First-principles data

ferroelectric orthorhombic HfO2, carbon–fluorine complex (C_{O}–F_{O}), charge 0, spin 1/2, on the O site with 3 Hf at a mean 2.10 Å and the O site with 4 Hf at a mean 2.18 Å, about C1 symmetry, nucleus: Hf with 6 O at 2.07 to 2.30 Å and 1 C at 2.23 Å, 2.23 Å from the atom with the most spin / DD-PBE0 on HSE06 geometries (remark: this charge is never the stable one; the electron may be partly the host's own; the isotropic part lacks core polarization) / isotropic component of the ¹⁷⁷Hf hyperfine tensor 87.5 MHz / dipolar ¹⁷⁷Hf hyperfine coupling constant T (A∥ = a_iso + 2T) 13.1 MHz
zircon-type HfO4Si, lanthanum–lanthanum complex (La_{Hf}–La_{Hf}), charge -1, spin 1/2, about C2h symmetry, nucleus: Hf with 8 O at 2.07 to 2.33 Å, 4.51 Å from the atom with the most spin, mean of 2 alike / PBEsol on HSE06 geometries (remark: the isotropic part lacks core polarization) / isotropic component of the ¹⁷⁷Hf hyperfine tensor -0.72 MHz / dipolar ¹⁷⁷Hf hyperfine coupling constant T (A∥ = a_iso + 2T) 1.76 MHz
ordered Hf0.5Zr0.5O2 (Pc, no. 7), platinum atom occupying a hafnium lattice site, polar orthorhombic phase, Hf and Zr in alternate (001) planes, charge -1, spin 1/2, about C1 symmetry, nucleus: Hf with 7 O at 2.06 to 2.25 Å, 3.57 Å from the atom with the most spin / PBEsol on HSE06 geometries (remark: hardly checked against measurements for such a metal; the isotropic part lacks core polarization) / isotropic component of the ¹⁷⁷Hf hyperfine tensor -1.69 MHz / dipolar ¹⁷⁷Hf hyperfine coupling constant T (A∥ = a_iso + 2T) 0.40 MHz
alpha-Al2O3, hafnium–zirconium complex (Hf_{Al}–Zr_{Al}), charge +1, spin 1/2, about C3 symmetry, nucleus: Hf with 6 O at 2.00 to 2.13 Å, part of the defect, 2.75 Å from the atom with the most spin / PBEsol on HSE06 geometries (remark: hardly checked against measurements for such a metal; the orbital term is left out, and may be large; the isotropic part lacks core polarization) / isotropic component of the ¹⁷⁷Hf hyperfine tensor 17.0 MHz / dipolar ¹⁷⁷Hf hyperfine coupling constant T (A∥ = a_iso + 2T) 6.08 MHz